Within collision-limit rate theory on r2SCAN-D4//ωB97X-D3(BJ), the gas-phase ligand exchange Ni(tmeda)Cl2 + Al(CH3)3 → Ni(tmeda)(CH3)Cl + Al(CH3)2Cl (tmeda: tetramethylethylenediamine) (remark: not checked against measurements; no saddle was found, and the real rate may be far lower; a ground state's spin is unsure) is found to have a log10 of an upper limit on the rate constant (cm³ molecule⁻¹ s⁻¹) at 100 °C in the high-pressure limit of -12.3, a log10 of an upper limit on the rate constant (cm³ molecule⁻¹ s⁻¹) at 200 °C in the high-pressure limit of -11.5, a log10 of an upper limit on the rate constant (cm³ molecule⁻¹ s⁻¹) at 300 °C in the high-pressure limit of -11.0 and a log10 of an upper limit on the rate constant (cm³ molecule⁻¹ s⁻¹) at 400 °C in the high-pressure limit of -10.6.
Within ωB97X-D3(BJ), the protolytic elimination of HF from InHF2 + H2 to form InH2F in the gas phase is found to have an In-H distance (new bond, first product) of 1.70 angstrom, a Mayer bond order between the newly bonded In and H atoms in the first product of 0.95, a Hirshfeld stockholder charge on the first product's indium atom of 0.63 e, a r(H–F) for the bond formed in the second product of 0.93 angstrom and a Mayer bond order (MBO) of the newly formed H–F bond in the second product of 0.97.
an individual Pb atom on an uncovered GaN(10-10) substrate was studied in transition-state theory on PBEsol with r2SCAN+rVV10's prefactor (remark: the same calculation in r2SCAN+rVV10 missed its lab check on barriers; assumes that the spin changes freely along the path; the prefactor is assumed, and may be tenfold off), where its hopping rate per path in the easiest direction at 25 °C equals 3e+06 s⁻¹, its hopping rate per path in the easiest direction at 100 °C equals 4.4e+07 s⁻¹, its hopping rate per path in the easiest direction at 250 °C equals 9.7e+08 s⁻¹ and its hopping rate per path in the easiest direction at 400 °C equals 5.3e+09 s⁻¹.
Within DFT (PBEsol), Ti72W18N10 as a non-crystalline solid (quenched from the melt) (remark: a learned potential made the glass) is found to have a DOS at the Fermi level of 1.1 states/(eV atom).
Within DFT (r2SCAN), Si on C's site next to vanadium (V, which isn't a vacancy) on Si's site in 4H-SiC [P63mc] (4H polytype, charge +3, Cs symmetry, local vibrational mode: the highest of 4, mainly a stretch of C-Si) (remark: may lie within the host's longitudinal optical band) is found to have a harmonic vibrational wavenumber of 991 cm⁻¹, a harmonic wavenumber for ²⁸Si → ³⁰Si isotopic substitution at the Si atom of the defect of 983 cm⁻¹ and a harmonic vibrational frequency with carbon-13 substituted for carbon-12 at a neighbouring site 1.76 Å from the defect's silicon atom of 969 cm⁻¹.
Within DFT (r2SCAN), a Zn atom (bonded to 4 O; 3.02 Å from the defect) at interstitial H (charge -1; as H on metal; nearest metals Zn at 1.7 Å, Zn at 1.8 Å, In at 2.9 Å, Zn at 3.0 Å and Zn at 3.2 Å) in amorphous indium zinc oxide with an atomic In:Zn ratio of 1:2 (remark: not checked against measurements; a learned potential made the glass; usually not the lowest form at this charge; without the cell's charged background, about 0.2 eV higher per unit of positive charge; with the core hole its sign may differ) is found to have a Zn 1s binding energy shift in the initial-state approximation, relative to the Zn mean in the pristine film of 0.20 eV and an initial-state Zn 1s core-level shift (CLS) from the same atom's binding energy in the pristine structure of -0.01 eV.
A free-standing 2.93 nm thick (100) film of HfN [Fm-3m] (13 atomic layers) was studied in RPBE on rescaled r2SCAN geometries, where its N(EF) equals 0.311 states/(eV atom).
Within RPBE//r2SCAN+rVV10, the reaction HF(g) → HF(surface, split or whole) on initially clean monoclinic WO3(001) with 3.7 HF per nm² adsorbed (A = 1.08 nm² per surface cell) (remark: not checked against measurements) is found to have an avg. reaction energy, zero to current coverage of -0.18 eV and a mean ΔE_rxn from 2.8 nm⁻² up to this coverage of -0.24 eV.
Within r2SCAN with half a core hole, an O atom (neighbours Ga at 1.92 Å (which has 4 O), In at 2.15 Å (5 O), In at 2.25 Å (6 O), In at 2.34 Å (6 O); 3.96 Å from the defect) at an O vacancy (charge +2; the missing O was bonded to 1 In and 2 Ga; nearest metals Ga at 2.1 Å, In at 2.3 Å, Ga at 2.4 Å, Ga at 3.0 Å and In at 3.5 Å) in amorphous indium gallium oxide with an atomic In:Ga ratio of 1:1 (1 eV smearing, energy calibration from the experimental ZnO peak position) (remark: such values missed their lab check; a learned potential made the glass) is found to have an O K-edge onset energy (σ = 0.25 Mb) of 531.70 eV, an O K-edge XAS intensity-weighted average energy (IWAE, 528–548 eV) of 538.38 eV, an energy of the 1st of 2 peaks in the oxygen K-edge X-ray absorption spectrum of 533.9 eV and a position of the 2nd of 2 oxygen K-edge absorption peaks of 537.6 eV.
A surface Hf atom (bonded to 5 O and N, and to Cl of the adsorbate; 1.2 Å below the adsorbate-free surface's top heavy atom) beside intact adsorbed BCl3 on aminated monoclinic HfO2(001), with 3.8 bridging NH2 and 3.8 bridging OH per nm² (coverage 0.95 per nm²) was studied in r2SCAN ΔSCF on r2SCAN+rVV10 geometries (remark: its lab check passed, but had no case like this; the surface is metastable, as it has a lower form; less sure for a transition metal in a compound), where its Hf 4f7/2 relative binding energy (substrate line set to zero) equals 0.26 eV, its Hf 4f7/2 CLS in the initial-state approximation, relative to the substrate peak equals 0.19 eV and its final-state component of the Hf 4f7/2 CLS (referenced to the substrate line) equals 0.07 eV.
a threefold-coordinated Si atom with one dangling bond and three Si neighbours, near the interface between HfO2 and Si(001) (0.7 Å into the Si from interface 2, the lower (001) face of Si against HfO2, total charge 0, reaction: Si• + H2S → Si-SH + H) was studied in HISS (remark: one path at one site in one model; the released atom ends up bonded, not free; the reactants have a lower arrangement; not checked against measurements), where its energy change of the reaction (products minus reactants) equals -0.67 eV.
Within optB88-vdW on rev-vdW-DF2 geometries, an ordered monolayer of the carboxylic acid C12H22O2 (R-COOH → RCOO* + ½ H2, R = undec-10-enyl) on (110) face of bare molybdenum (3.58 molecules per square nanometre, with 1 in the computational cell) (remark: this kind of calculation missed its lab check; such changes were mostly too negative; noisy by about 0.05 eV; a carboxylate has bent over, and binds through its carbon too) is found to have a ΔΦ of -0.55 eV.
Within RPBE, a cluster of 5 Fe atoms on the bare NiAl(110) surface (lowest-energy structure found, unreacted with the surface) (remark: the same calculation in r2SCAN+rVV10 missed its lab check) is found to have an Eb = [n E_adatom/slab − E_cluster/slab − (n − 1) E_slab]/n of 0.45 eV, a dissociation energy for loss of one atom as an isolated adatom of 0.70 eV, a formation energy per atom with respect to bulk metal of 0.93 eV, a binding energy per atom relative to free atoms (positive = bound) of 3.34 eV and a fragmentation energy into adsorbed clusters of 3 and 2 atoms of 1.13 eV.
Interstitial Cl in Ag [Fm-3m] (most stable site, Cl next to 6 Ag) was studied in DFT (r2SCAN), where its minimum Cl-Ag distance equals 2.50 angstrom and its distance from Cl to the nearest ideal Ag lattice site equals 2.05 angstrom.
Br_i in AlIr [Pm-3m] (alternative low-energy configuration, Br coordinated to 2 Al and 4 Ir, 1.57 Å from the closest Al site of the defect-free lattice) was studied in DFT (r2SCAN) (remark: the real crystal is probably full of vacancies, unlike this ideal one), where its lowest of the three local vibrational mode energies of Br (host atoms fixed) equals 21 meV, its Br vibrational energy ħω (middle of three modes, frozen host lattice) equals 36 meV and its highest Br vibrational frequency ħω in the rigid-lattice approximation equals 42 meV.
An O atom (of a hydroxyl; neighbours Ga at 1.87 Å (which has 4 O), Ga at 2.06 Å (5 O); H at 0.972 Å; 0.97 Å from the defect) at interstitial H (charge +1; as a hydroxyl; nearest metals Ga at 2.4 Å, Ga at 2.5 Å, Ga at 2.6 Å, Ga at 2.8 Å and Ga at 3.1 Å) in amorphous indium gallium oxide with an atomic In:Ga ratio of 1:5 was studied in r2SCAN with a full core hole (remark: such values missed their lab check; a learned potential made the glass; includes a lasting rearrangement of the glass), where its O K-edge absorption onset shift relative to the same atom without the defect equals 1.79 eV and its shift in the center of gravity of the O K-edge absorption relative to the same atom without the defect equals 0.88 eV.
The recoil ejection of SiCl2 from the surface of rearranged form of amorphous SiO2 with OH, then modified (added HCl: 4.1 per nm²) (kick along the outward normal to the group SiCl2 as a whole, which has 2 Si-O bonds to the surface and whose Si lies 2.29 Å below the highest atom, 1.45 nm² cell at 0 K) was studied in r2SCAN molecular dynamics (remark: not checked against measurements; a weaker kick already tears the group apart; a learned potential made the glass; the threshold for a recoil of one of its atoms alone could be quite different), where its recoil threshold Eth, Si removed as SiO equals 23.9 eV.
Within RPBE on r2SCAN geometries, a lattice Ga atom given an initial recoil energy in GaP [F-43m] (PKA coordinated by 4 P, 144-atom supercell, 0 K, recoil about 3° off [110] and 38° from the direction to a bonded neighbor, impact parameter 0.2 Å with the Ga atom 3.9 Å ahead, single trajectory, PKA energy 14.3 eV) (remark: not checked against measurements) is found to have a stored defect energy after relaxation of 5.65 eV.
An O atom (bonded to 2 Ga and 1 Zn; 3.96 Å from the defect) at an O vacancy holding one H (charge -1; as H on metal; the missing O was bonded to 2 Ga and 1 Zn; nearest metals Ga at 1.5 Å, Ga at 1.7 Å, Zn at 2.1 Å, Zn at 3.2 Å and Zn at 3.4 Å) in amorphous In-Ga-Zn-O (In:Ga:Zn = 1:1:2) was studied in DFT (r2SCAN) (remark: not checked against measurements; a learned potential made the glass; metals trap two of the electrons, and in HSE06 such forms are almost never as stable as charge +1; without the cell's charged background, about 0.2 eV higher per unit of positive charge; with the core hole its sign may differ), where its O 1s binding energy shift in the initial-state approximation, relative to the O mean in the pristine film equals 0.20 eV and its initial-state O 1s core-level shift (CLS) from the same atom's binding energy in the pristine structure equals -0.07 eV.
An O atom (bonded to 1 H at 0.96 Å and 2 Ga at 1.86 to 1.99 Å; bonded to the added H; 3.7 Å into the amorphous InGa3Zn2O8 from the interface) at an O vacancy with added H (charge +3; 4.2 Å into the amorphous InGa3Zn2O8 from the interface) in a stack of a-HfO2-coated a-InGa3Zn2O8 was studied in r2SCAN ΔSCF on HSE06 geometries (remark: atoms' shifts narrowly missed their lab check; one small model of the interface; includes a wider rearrangement of the stack; atoms move off their sites; the passivant doesn't stay bonded at the defect), where its ΔEB(O 1s) relative to the same atom in the defect-free system equals 2.70 eV.
Within r2SCAN ΔSCF on r2SCAN+rVV10 geometries, a surface O atom (bonded to 2 H and Zn; donating 2 H bonds to O; 0.6 Å above the adsorbate-free surface's top heavy atom) beside intact adsorbed HfCl4 on hydroxylated wurtzite ZnO(0001) (5.6 bridging OH/nm²) (0.92 nm⁻² coverage) (remark: its lab check passed, but had no case like this; the slab has an unscreened polarization field; a bond of the surface opens) is found to have a final-state component of the O 1s CLS (referenced to the substrate line) of 1.73 eV.
The removal of one surface atom as GaH2(g) on initially bare GaAs(110), after adsorbing 13.3 H per nm² (1.35 nm² cell) was studied in RPBE//r2SCAN+rVV10 (remark: not checked against measurements; a rebuilt layer, which a real surface needn't reach; an upper bound), where its ΔE_removal at the most favorable site found, with any ligands drawn from the surface equals 2.81 eV.
An S atom (bonded to H and C, and to 2 Co of the surface) of intact adsorbed BuSH on clean (0001) surface of cobalt (1.19 nm⁻² coverage) was studied in RPBE ΔSCF on r2SCAN+rVV10 geometries (remark: its lab check passed, but had no case like this; at best metastable, as a reacted form is lower), where its S 2p3/2 core-level binding energy relative to EF (calibrated against one experimental peak) equals 163.78 eV.
P in place of one Ti atom 2.2 Å below the TiN(100) surface was studied in rev-vdW-DF2 (remark: this method missed its lab check on pure metals), where its ΔE_sub (P from PH3(g) − 3/2 H2(g), Ti to Ti(s)) equals 5.67 eV and its E_seg (vs. equivalent site 4.2 Å deep, negative when this site is preferred) equals -0.01 eV.